Simulation summary

formula	symmetry	theory	energy of formation [eV/atom]
monoclinic Nd₂BC	C2/m	r²SCAN+rVV10	-0.41